## thermally driven ALD of Rh on Rh(111) with (1,5-cyclooctadiene)(2,4-pentanedionato)rhodium followed by (CH$_{3}$)$_{3}$CNH$_{2}$, doses: 10 Pa for 2 s then 100 Pa for 10 s, with 5 s purges, acac: acetylacetonate, cod: 1,5-cyclooctadiene
a mean-field microkinetic model on RPBE//rev-vdW-DF2 (worse than guessing on published processes) results
remark: this model missed its lab check; the model has no sink for the precursor's carbon, so any that stays limits growth; no growth of Rh, with solid C favoured; that may be false, as this functional puts deposition too far uphill
net growth per cycle (GPC) of Rh at 300 °C: 0.00 atoms/nm²